At the LDA level, SeBr4 [P212121] shows a CBM effective mass of 0.40 mₑ.

According to GGA-PBEsol, B2TaNbO8 [I-4m2] (remark: doubtful: the result may have an error that comes from the set-up or the analysis) has a CBM effective mass of 3.23 mₑ.